First-principles data

Task: estimate the DFT (PBE) result for SnO (Fm-3m) (on the lattice of NiO).
Answer: nearest-neighbor distance averaged over all atoms 2.080 angstrom and average distance from the Sn site to its 6 nearest neighbors 2.080 angstrom

Task: estimate the DFT (PBE) result for a sheet of Sc2SeTe2 (+2% uniaxial strain in its plane, at right angles to a shortest lattice vector).
Answer: nearest-neighbor distance averaged over all atoms 2.797 angstrom, thickness between the outermost atoms 6.650 angstrom, distance from selenium to the closest atom in its first coordination shell 2.643 angstrom, longest Se–X distance (X = first-shell neighbor) 2.657 angstrom and transverse in-plane strain ε_trans -0.450 %

Task: estimate the DFT (PBEsol) result for SiC (P63mc) (+1% biaxial strain in the (0001) plane, other dimensions held).
Answer: nearest-neighbor distance averaged over all atoms 1.897 angstrom, distance from silicon to the closest atom in its first coordination shell 1.894 angstrom and longest Si–X distance (X = first-shell neighbor) 1.903 angstrom

Task: estimate the DFT (PBE) result for ZnSnO3 (R32) (-3.6% equibiaxial strain in (0001), other strain components zero).
Answer: nearest-neighbor distance averaged over all atoms 2.007 angstrom, distance from zinc to the closest atom in its first coordination shell 1.992 angstrom and longest Zn–X distance (X = first-shell neighbor) 1.992 angstrom

Task: estimate the DFT (PBEsol) result for a 2D form of GaSbSe2Te.
Answer: nearest-neighbor distance averaged over all atoms 2.681 angstrom, thickness between the outermost atoms 6.875 angstrom, unit cell dimension a 3.889 angstrom, length of lattice vector b 6.864 angstrom and average distance from the Ga site to its 6 nearest neighbors 2.767 angstrom

Task: estimate the DFT (PBEsol) result for Y2ScGaN4 (R-3m) (in the Y2ScInN4 lattice).
Answer: nearest-neighbor distance averaged over all atoms 2.327 angstrom and average distance from the Ga site to its 6 nearest neighbors 2.276 angstrom

Q: What does DFT (PBEsol) give for cubic perovskite BaTiO3 (+2.25% [110]/[001] shear strain)?
A: The nearest-neighbor distance averaged over all atoms is 2.152 angstrom, the distance from oxygen to the closest atom in its first coordination shell is 1.991 angstrom and the longest O–X distance (X = first-shell neighbor) is 1.991 angstrom.

Task: estimate the r2SCAN meta-GGA result for Ta3ZrC4 (Cmmm) (in the Ta3TiC4 lattice).
Answer: nearest-neighbor distance averaged over all atoms 2.201 angstrom and average distance from the Zr site to its 6 nearest neighbors 2.255 angstrom

Q: What does DFT (PBEsol) give for Cu2NiSn (Amm2) (uniaxial [010] strain of +2.4%, laterally clamped)?
A: The nearest-neighbor distance averaged over all atoms is 2.575 angstrom, the distance from copper to the closest atom in its first coordination shell is 2.516 angstrom and the longest Cu–X distance (X = first-shell neighbor) is 3.033 angstrom.

Q: What does r²SCAN+rVV10 give for Ge4SSe3 (Pm) (uniaxial [100] strain of +2%, laterally clamped)?
A: The nearest-neighbor distance averaged over all atoms is 2.506 angstrom, the distance from germanium to the closest atom in its first coordination shell is 2.416 angstrom and the longest Ge–X distance (X = first-shell neighbor) is 2.571 angstrom.

Task: estimate the DFT (PBEsol) result for a 2D form of Ta2W2S4Te3Se.
Answer: nearest-neighbor distance averaged over all atoms 2.505 angstrom, thickness between the outermost atoms 3.429 angstrom, unit cell dimension a 6.752 angstrom, length of lattice vector b 11.72 angstrom and average distance from the Ta site to its 6 nearest neighbors 2.587 angstrom

Q: What does r2SCAN meta-GGA give for ZnCO3 (R-3c) (in the MnCO3 lattice)?
A: The nearest-neighbor distance averaged over all atoms is 1.476 angstrom and the average distance from the Zn site to its 6 nearest neighbors is 2.185 angstrom.

Q: What does DFT-LDA give for InPb2VO6 (Amm2) (in the ScPb2VO6 lattice)?
A: The nearest-neighbor distance averaged over all atoms is 1.938 angstrom and the average distance from the In site to its 6 nearest neighbors is 2.105 angstrom.

Task: estimate the DFT (PBEsol) result for CsRbSnI6 (F-43m) (+1.5% equibiaxial strain in (111), other strain components zero).
Answer: nearest-neighbor distance averaged over all atoms 3.142 angstrom, distance from tin to the closest atom in its first coordination shell 2.874 angstrom and longest Sn–X distance (X = first-shell neighbor) 2.874 angstrom

Task: estimate the DFT (PBE) result for Si2CGe (Cm) (-3.6% biaxial strain in the (010) plane, other dimensions held).
Answer: nearest-neighbor distance averaged over all atoms 1.992 angstrom, distance from carbon to the closest atom in its first coordination shell 1.872 angstrom and longest C–X distance (X = first-shell neighbor) 1.977 angstrom

Q: What does DFT (PBE) give for PtPdGeSi (P21/m) (in the PtNiGeSi lattice)?
A: The nearest-neighbor distance averaged over all atoms is 2.422 angstrom and the average distance from the Pd site to its 8 nearest neighbors is 2.572 angstrom.

Task: estimate the DFT (PBEsol) result for Mn2SSe (P3m1) (+1.6% equibiaxial strain in (10-10), other strain components zero) (remark: not the ground state).
Answer: nearest-neighbor distance averaged over all atoms 2.452 angstrom, distance from manganese to the closest atom in its first coordination shell 2.420 angstrom and longest Mn–X distance (X = first-shell neighbor) 2.568 angstrom

Task: estimate the DFT (PBE) result for GeSi2O6 (C2) (in the SnSi2O6 lattice).
Answer: nearest-neighbor distance averaged over all atoms 1.648 angstrom and average distance from the Ge site to its 4 nearest neighbors 1.761 angstrom

Q: What does DFT (PBE) give for BaSrRu2O6 (Amm2) (uniaxial [100] strain of +3%, laterally clamped)?
A: The nearest-neighbor distance averaged over all atoms is 2.158 angstrom, the distance from strontium to the closest atom in its first coordination shell is 2.591 angstrom and the longest Sr–X distance (X = first-shell neighbor) is 2.683 angstrom.

Q: What does DFT (PBEsol) give for PtNiCu3 (R3m) (+3% biaxial strain in the (0001) plane, other dimensions held)?
A: The nearest-neighbor distance averaged over all atoms is 2.538 angstrom, the distance from platinum to the closest atom in its first coordination shell is 2.640 angstrom and the longest Pt–X distance (X = first-shell neighbor) is 2.688 angstrom.

Task: estimate the DFT (PBEsol) result for Ti3C2F (P-4m2) (+3.38% [100]/[001] shear strain).
Answer: nearest-neighbor distance averaged over all atoms 2.140 angstrom, distance from carbon to the closest atom in its first coordination shell 2.109 angstrom and longest C–X distance (X = first-shell neighbor) 2.207 angstrom

Task: estimate the DFT-LDA result for Pt4B3 (C2/c) (in the Ni4B3 lattice).
Answer: nearest-neighbor distance averaged over all atoms 1.915 angstrom and average distance from the Pt site to its 5 nearest neighbors 2.081 angstrom

Task: estimate the DFT (PBEsol) result for PtPdTe2Se2 (Pm) (uniaxial [010] strain of +2.4%, laterally clamped).
Answer: nearest-neighbor distance averaged over all atoms 2.599 angstrom, distance from palladium to the closest atom in its first coordination shell 2.589 angstrom and longest Pd–X distance (X = first-shell neighbor) 2.680 angstrom

Task: estimate the DFT (PBE) result for rutile HfO2 (remark: doubtful).
Answer: nearest-neighbor distance averaged over all atoms 2.095 angstrom